{"formula": "Ti6SiN4", "sg": "Cmcm", "xc": "r2SCAN", "ΔHf [eV per atom]": -1.62}
{"formula": "Ca3Pd15Bi2", "sg": "P6_3/mmc", "xc": "r2SCAN", "ΔHf [eV per atom]": -0.41}
{"formula": "SiC4H12", "sg": "I-43m", "xc": "r2SCAN", "ΔHf [eV per atom]": -0.23}
{"formula": "HgBeTe2", "sg": "P-42c", "xc": "r2SCAN+rVV10", "ΔHf [eV per atom]": -0.28}
{"formula": "Cu3Sb", "sg": "Cmcm", "xc": "r2SCAN", "ΔHf [eV per atom]": 0.09, "lab value": "Cu3Sb (phase not stated): formation enthalpy = -2.5 kcal/mol (298 K)"}
{"formula": "Hg13Te12", "sg": "P-42m", "case": "no spin", "xc": "r2SCAN+rVV10", "ΔHf [eV per atom]": -0.10}
{"formula": "BaLa5Al2O2", "sg": "P4/mmm", "xc": "r2SCAN+rVV10", "ΔHf [eV per atom]": -1.41}
{"formula": "W4(N2)(N3H)(N3)22", "sg": "P1", "xc": "HSE06+D3", "ΔHf [eV per atom]": 0.65}
{"formula": "In15Se14", "sg": "R-3", "xc": "r2SCAN+rVV10", "ΔHf [eV per atom]": -0.58}
{"formula": "copper selenophosphate (Cu3PSe4)", "sg": "P-43m", "xc": "r2SCAN+rVV10", "ΔHf [eV per atom]": -0.16}
{"formula": "BiGeSbO6", "sg": "P312", "xc": "r2SCAN", "ΔHf [eV per atom]": -1.61}
{"formula": "Nb14CrB30", "sg": "P6/mmm", "case": "no spin", "xc": "r2SCAN", "ΔHf [eV per atom]": -0.71}